Computed values

## chalcopyrite CGSe
DD-r2SCANH with spin-orbit coupling results
computed band gap: 1.18 eV
experiment: band gap 1.63 eV

## Rb3CuSe2(21-31) surface [No. 167]
r2SCAN+rVV10 results
remark: may be polar
surface energy: 0.36 J/m2

## Sr2AlO4 [No. 139]
DFT-r2SCAN results
remark: with most of the surface rearranged
share of the equilibrium shape on {001}: 35.2 %

## Fe3Ir [No. 225]
DFT-r2SCAN results
bulk modulus: 223 GPa

## Ti6C5(1 3 1) surface [No. 12]
the study of adsorption in HSE06+D4 (starting from r2SCAN's structures) results
adsorption energy of O by HSE06+D4: -3.16 eV

## MnFe3Si4 [No. 146]
DFT-r2SCAN results
energy of formation: -0.28 eV/atom

## half-Heusler YPdBi [F-43m]
DFT-r2SCAN results
volume: 24.9 Å³/atom

## Pt2NiGe(1 1 1) surface [No. 69]
RPA, on RPBE's structures results
adsorption energy of CO in the RPA: -1.25 eV

## CsNbN2 [No. 227]
DFT-HSE06 results
computed least direct gap: 2.61 eV
computed band gap with spin-orbit coupling: 2.59 eV

## La2CoMn6Rh7O24 [No. 148]
DFT-HSE06 results
energy of formation: -1.68 eV/atom

## PbCuF4 [I4/mcm]
DFT-PBEsol results
energy of formation: -1.92 eV/atom

## KSnAs(0001) surface [No. 186]
r2SCAN+rVV10 results
remark: may be polar
surface energy: 0.51 J/m2

## Ga2SeS [P-3m1]
DFT-HSE06 results
computed band gap: 2.15 eV

## LiAg3In [P21/m]
DFT-r2SCAN results
net moment: 0.00 μB/atom

## Ti16Ga8Ge16Si8H [No. 25], treated as non-magnetic
DFT-r2SCAN results
density: 6.04 g/cm³
cohesive energy: 4.51 eV/atom
states at Fermi level: 0.273 per eV per atom

## CoScTe [No. 216]
r2SCAN+rVV10 results
energy of formation: -0.78 eV/atom